According to PBE0-D3(BJ)//ωB97X-D3(BJ), the gas-phase dissociation ZrCp(NH2)3 → Zr(NH2)3 + Cp (remark: not checked against measurements) has a ΔE_diss(0 K) of 3.98 eV.

At the HSE06 on r2SCAN geometries level, an H atom (neighbours Zn at 1.68 Å (which has 4 O), In at 2.05 Å (5 O); nearest O at 2.50 and 2.56 Å) at interstitial H (charge -1; as H on metal; nearest metals Zn at 1.7 Å, In at 2.1 Å, Zn at 2.3 Å, Ga at 2.6 Å and In at 3.2 Å) in amorphous In-Ga-Zn oxide (In:Ga:Zn = 1:1:2) (remark: such values missed their lab check, which had only other elements; a learned potential made the glass; usually not the lowest form at this charge) shows a ²H NMR quadrupolar coupling parameter C_Q of 0.056 MHz and a quadrupolar asymmetry of 0.09.

At the LC-ωPBE-D3(BJ)/SMD//B3LYP-D4 level, the aqueous cleavage of the In-O bond of In(OH)2(H2O)-OGa(OH)2(H2O) (a cluster model of an oxide of In, Ga, Zn or Sn, such as IGZO or ITO) by oxalic acid (extra explicit waters: 3, etchant: 1 M, path: new group binds to the metal first) (remark: this method missed its lab check; no saddle was found, so a constrained structure stands in for it; includes the metal's uptake of water; the metal may hold too few waters; forms with a further bridge, which can be much lower, were left out) shows a Gibbs free energy of TS2 (In–O bond formation) relative to the separated reactants at 25 °C of -47.9 kJ/mol.

At the LAK + Boltzmann transport level, bcc-Mo(100) + 1 Si adatom/cell (simulation cell covering 159 Å² of surface) (remark: the same calculation in r2SCAN missed its lab check; the bare face reconstructs in this cell) shows a degree of diffuse electron scattering, 1 - p (0 when purely specular) of 0.741, a dρ/d(1/t) per surface in the thick-film limit of 9.96 μΩ cm nm, a diffuse scattering cross section per defect of 17.1 Å² and a Δ(ρt) relative to the clean surface, per defect per nm² of 2.30 μΩ cm nm.

At the rev-vdW-DF2 level, the reaction CH2NH2* → CHNH2* + H* on Si-terminated PtSi(011) (axes b < a < c) shows a d_TS(C-H), breaking bond of 1.78 Å, a modulus of the imaginary harmonic frequency of the transition structure on a rigid slab of 589 cm⁻¹, a total net Bader charge of the adsorbed species in the TS geometry of -0.38 e and a zero-point energy correction to the forward activation energy of -0.20 eV.

At the r2SCAN+rVV10 level, a regular Zr-O bond near the interface of amorphous ZrO2 on amorphous SiO2 (2.1 Å into the amorphous ZrO2 from interface 1, total charge 0, reaction: Zr-O + H2O → Zr-OH + H-O) (remark: one path at one site in one model; the bonds that change differ from those named; an end point may not be fully relaxed; may include a change elsewhere in the stack; more than one step, with one saddle converged; the path dips below its end; not checked against measurements) shows a reverse activation energy of 0.50 eV.

At the ωB97M-V without VV10//ωB97X-D3(BJ) level, gaseous Ge(tBu)Cl3 (name: (tert-butyl)trichlorogermane) (remark: not checked against measurements) shows a mean static electronic polarizability ⟨α⟩ of 17.9 Å3.

At the r2SCAN ΔSCF on r2SCAN+rVV10 geometries level, an N atom (bonded to 2 C and Si, and to Al of the surface) of intact adsorbed SiH(NMe2)3 on amorphous Al₂O₃ with 7.2 F atoms/nm² (coverage 0.90 × 10¹⁴ cm⁻²) (remark: not checked against measurements; one small patch, and a learned potential made the glass; the surface is metastable, as it has a lower form) shows an E_B(N 1s) − E_B(N 1s, N bonded to 2 C and Si in gas-phase SiH(NMe2)3) of 2.23 eV, an initial-state N 1s binding-energy shift vs. N bound to 2 C and Si in gas-phase tris(dimethylamino)silane (TDMAS) of 3.19 eV and a final-state (screening) part of the N 1s shift (relative to N bonded to 2 C and Si in gaseous SiH(NMe2)3) of -0.96 eV.

At the transition-state theory on r2SCAN+rVV10 level, one CH4 molecule in Si₄O₅N₂ (amorphous) (remark: not checked against measurements; a learned potential made the glass; uncertain by an order of magnitude or more; a real film may be far more permeable) shows a common logarithm of the infinite-dilution permeability in mol m⁻¹ s⁻¹ Pa⁻¹ at T = 25 °C (median of 5 supercells) of -65.3, a common logarithm of the infinite-dilution permeability in mol m⁻¹ s⁻¹ Pa⁻¹ at T = 200 °C (median of 5 supercells) of -46.8, a common logarithm of the infinite-dilution permeability in mol m⁻¹ s⁻¹ Pa⁻¹ at T = 400 °C (median of 5 supercells) of -37.4 and a common logarithm of the infinite-dilution permeability in mol m⁻¹ s⁻¹ Pa⁻¹ at T = 900 °C (median of 5 supercells) of -27.8.

At the r2SCAN+rVV10 level, HfF4 adsorbed on Ru(0001), with a quarter layer of O in hcp hollows (2×2) (coverage 0.99 per nm², intact) shows a net QTAIM charge of the adsorbate of -0.13 e and a change in work function on adsorption (ΔΦ) of 0.60 eV.

According to PBE0-D3(BJ)//ωB97X-D3(BJ), the gas-phase dissociative ionization e⁻ + InMeF(dmp) → InF(dmp) + CH3⁺ + 2 e⁻ (dmp: 3-dimethylaminopropyl) (remark: not checked against measurements) has a thermochemical onset at 0 K of 12.65 eV.

According to rev-vdW-DF2, HCl_ad on the Al₃Sc(111) facet terminated by both Al and Sc and already bearing Cl adatoms at an areal density of 8.6 nm⁻² (1.16 nm² of surface per periodic cell) has a length of the Cl–H bond in the adsorbed state of 1.30 Å.

According to PBEsol, diffusion of the In_Ga-V_Ga complex in hexagonal GaN (path: the lowest for long-range travel within one plane, charge -3) (remark: not checked against measurements) has an activation barrier for hopping of 1.95 eV.

At the transition-state theory on r2SCAN+rVV10 level, one Cl2 molecule in Si₂₇C₁₈O₄₅H₅₄ model of porous organosilicate glass (SiCOH) with two methyls for every three silicon atoms (single-cell bottleneck, center-to-nearest-atom distance 2.9 Å in the pristine glass, closest approach 3.04 Å between Cl and H) (remark: not checked against measurements; the glass is a bond-switching model; may hold only below about 10^4 Pa; for the intact gas, which may also react with the glass; what the saddle joins is unconfirmed; one of the path's saddles is unconfirmed, so the barrier may be too low; the top is approximate, as no saddle converged; uncertain by an order of magnitude or more; a real film may be far more permeable) shows a base-10 logarithm of the gas permeability of that cell in mol/(m·s·Pa) at 25 °C in the dilute limit of -10.1.

According to ωB97M-V//ωB97X-D3(BJ), gaseous RuH2⁺ (quartet, rearranged, cation of: ruthenium dihydride) (remark: the doublet is spin-contaminated, so the true gap may differ much) has a relative electronic energy of the doublet state (quartet = 0) of 0.52 eV.

At the r2SCAN on HSE06 geometries level, a vacancy of Si in HfSiO4 in I41/amd (charge -2, spin 1, about C2 symmetry) (remark: this charge is never the stable one) shows a total hafnium spin population of -0.02 electrons, a total oxygen spin population of 2.00 electrons and a total silicon spin population of 0.02 electrons.

According to B3LYP-D4/C-PCM, the third transition state in the aqueous cleavage of the Si-Si bond of SiH2(OH)-Si(SiH3)(GeH3)2 (a cluster model of SiGe) by F⁻ (3 further explicit waters, etchant at 1 mol/L, associative path; at this point: H transfer) has a Si–Si_LG distance (LG: leaving group) of 4.137 Å and an unsigned wavenumber of the imaginary mode of 1076 cm⁻¹.

At the ωB97X-D3(BJ) level, gaseous InCl2(dmp)⁺ (doublet, cation of: dichloro(3-dimethylaminopropyl)indium) shows a zero-point energy of 4.646 eV.

At the HSE06 level, interstitial H next to interstitial N in wurtzite AlN in P63mc (charge -1, spin 1/2, about Cs symmetry, nucleus: H with 1 N at 1.01 Å, part of the defect, 2.81 Å from the atom with the most spin) (remark: this charge is never the stable one) shows a ¹H HFC A_xx (principal value of smallest magnitude) of 60.1 MHz, a ¹H A-tensor principal component of second-largest magnitude of 76.2 MHz and a largest-magnitude principal value of the ¹H hyperfine tensor of 89.0 MHz.

At the r2SCAN+rVV10 level, polar orthorhombic (Pca21) ZrO2 with Y on 6.25% of the cation sites and Ta on 6.25% of the cation sites ((001) film at -2% biaxial strain, one quasi-random Zr28Y2Ta2O64 cell) shows a volume per cation of 33.12 Å3, a ⟨δ_polar⟩ of the anions from fluorite sites of 0.302 Å and a mean of the two in-plane normal stresses (positive in tension) of -9.6 GPa.

At the LAK ΔSCF on r2SCAN geometries level, a Ti atom (bonded to 2 O at 1.91 to 2.51 Å and 5 N at 2.11 to 2.40 Å; bonded to the added O; 0.3 Å outside the electrode's outer plane) at interstitial O (2.0 Å into the monoclinic HfO2(010) from the electrode's outer plane) in a stack of monoclinic HfO2(010) between TiN(001) electrodes with 3.7 more O per nm² (remark: atoms' shifts narrowly missed their lab check; one small model of the interface; includes a wider rearrangement of the stack) shows a Ti 2p chemical shift relative to the same atom in the absence of the defect of 0.41 eV.

At the harmonic transition-state theory on RPBE//rev-vdW-DF2 level, H loss from cyclic C(CH₂CH₃)(SiH₃)CHCHCHCH* to cyclic C(CH₂CH₃)(SiH₂)CHCHCHCH* and adsorbed H on Si-terminated NiSi₂(111) (remark: the reactant is unbound in this method, so this means little) shows a log10 k_f(200 °C) in s⁻¹ of 7.0, a log10 k_f(300 °C) in s⁻¹ of 8.3 and a log10 k_f(400 °C) in s⁻¹ of 9.2.

At the ωB97M-V//ωB97X-D3(BJ) level, the gas-phase abstraction BBr3 + CH3 → BBr2 + CH3Br shows a quantum tunnelling correction factor at 100 °C from the Eckart model for the highest transition state of 1, a quantum tunnelling correction factor at 200 °C from the Eckart model for the highest transition state of 1, a quantum tunnelling correction factor at 300 °C from the Eckart model for the highest transition state of 1 and a quantum tunnelling correction factor at 400 °C from the Eckart model for the highest transition state of 1.

At the CCSD(T)//ωB97X-D3(BJ) level, the gas-phase dissociative electron attachment e⁻ + BMe2(iPr) → BMe(iPr)⁻ + CH3 (remark: not checked against measurements) shows a thermochemical onset at 0 K of 4.15 eV.

At the rev-vdW-DF2 level, CH₂CNC* dissociation into CH₂C* and CN* on Ir(111) (remark: not checked against measurements) shows a ΔE of reaction with adsorbates at infinite separation of -0.40 eV.

According to r2SCAN+rVV10, Si₂Cl₆/a-HfO₂ with 6.7 surface OH groups per nm² (coverage 0.84 per nm², reacted: split into Si2Cl5 (on O) and Cl (unbound), 1 Si-Cl bond opened) (remark: not checked against measurements; one small patch, and a learned potential made the glass; other products may be lower) has a reactive adsorption energy relative to the gas-phase molecule (negative = exothermic) of -2.25 eV.

At the HSE06-D3(BJ)//r2SCAN+rVV10 level, the reaction Mg(py)2* + 2 Cl* → Mg vacancy + MgCl2(py)2(g) (py = pyridine) at a top Mg atom (originally bonded to 5 Cl) on MgCl₂(10-14) surface (simulation cell with a 1.56 nm² cross-section parallel to the surface) (remark: not checked against measurements; a state may be metastable) shows an energy change on desorption of the etch product of 2.30 eV.

At the transition-state theory on r2SCAN+rVV10 level, the reaction O-H* + Ta(NMe2)5 → O-Ta(NMe2)4* + HNMe2 (Ta(NMe2)5 = pentakis(dimethylamido)tantalum) on Cu₂O(100) with 5.6 bridging OH per 100 Å² (model for the native oxide on copper) (surface cell area 1.43 nm², p = 10 Pa) (remark: this method missed its lab check on sticking probabilities) shows a log10 of the site-normalized net reaction rate in s⁻¹ at 150 °C, with competing channels neglected of 4.1, a log10 of the site-normalized net reaction rate in s⁻¹ at 250 °C, with competing channels neglected of 4.0, a log10 of the site-normalized net reaction rate in s⁻¹ at 350 °C, with competing channels neglected of 3.7 and a log10 of the site-normalized net reaction rate in s⁻¹ at 450 °C, with competing channels neglected of 2.9.

At the PBE0-D3(BJ)//ωB97X-D3(BJ) level, the gas-phase dissociation ZrHCl2 → ZrHCl + Cl (remark: not checked against measurements) shows a ΔE_diss(0 K) of 5.26 eV.

According to ωB97M-V//ωB97X-D3(BJ), gaseous GaMe3(NMe3) (name: trimethyl(trimethylamine)gallium) has a C 2p weight in the hole orbital created by vertical ionization of 75 %, a Ga 4p weight in the hole orbital created by vertical ionization of 11 %, a H 1s weight in the hole orbital created by vertical ionization of 7 %, a C 2s weight in the hole orbital created by vertical ionization of 5 % and an RMS radius of the orbital vacated by vertical ionization of 1.9 Å.

At the r2SCAN+rVV10 level, substitutional K on the In site in zinc blende InAs in F-43m shows a Bader charge on K for defect charge state q = 0 of 0.75 e.

According to optB88-vdW//rev-vdW-DF2, the transfer of one oxygen atom from adsorbed MoO(OH) to the Mo/N-terminated β-Mo₂N(001) surface to leave adsorbed Mo(OH) (remark: the same calculation in rev-vdW-DF2 missed its lab check) has a transition-state energy relative to the adsorbed reactant of 1.88 eV.